First-principles data

N on Si's site near the interface of Si4O5N2 on Si(001), 3.9 Å into the Si from interface 1 / hybrid DFT (HSE06) (remark: one site in one model; this method missed its lab check) / trap energy E_T − E_V for the +1/0 transition, referenced to the Si valence band 0.18 eV / trap energy E_T − E_V for the 0/-1 transition, referenced to the Si valence band 0.92 eV